We ran LAK on r²SCAN geometries on an O atom (bonded to 1 In, 1 Ga and 2 Zn; 3.39 Å from the defect) at an O vacancy holding one H (charge +1; as H on metal; the missing O was bonded to 1 In, 1 Ga and 1 Zn; nearest metals Ga at 1.7 Å, Zn at 2.1 Å, In at 2.3 Å, Zn at 2.8 Å and Zn at 3.0 Å) in amorphous-phase InGaZnO₄ (remark: such values missed their lab check; a learned potential made the glass) and found that its quadrupole coupling C_Q of ¹⁷O is -1.25 MHz. We ran HSE06 ΔSCF on r²SCAN+rVV10 geometries on a C atom (in C12H34N4Zr; bonded to 3 H and C; C-C 1.52 Å) of reacted Zr(NEtMe)4 (turned into C12H34N4Zr (with H2 from the slab, on O)) on α-cristobalite SiO2(101) with 4.9 single silanols per nm² (coverage 0.61 per nm²) (remark: its lab check passed, but had no case like this; other products may be lower) and found that its core-level C 1s binding energy (from the vacuum level of the adsorbate-free surface, calibrated to one measured line) is 290.67 eV.